First-principles data

| Crystal | Theory | Lowest optical phonon at the zone centre (negative if imaginary) [cm⁻¹] |
|---|---|---|
| sulvanite Cu₃NbS₄ | DFT-LDA | 89.31 |